| Formula | Case | Functional | Remark | Passivation reaction energy (negative if exothermic) exchanging atoms with N2 molecules and H2 molecules (Fermi level at mid-gap of 4H-SiC) [eV] | Passivation reaction energy (negative if exothermic) from NH3, releasing 1/2 H2 (Fermi level at mid-gap of 4H-SiC) [eV] |
|---|---|---|---|---|---|
| Si dangling bond (backed by two C and one N) with added NH2 near the interface of nitrided SiO2 on 4H-SiC(11-20) | d = 0.7 Å into 4H-SiC from interface 2 | HSE06 hybrid DFT | one site in one model; the site was built around H, so may be tight; a lower structure may be missing; its depth differs with its charge; not checked against measurements | -2.74 | -1.63 |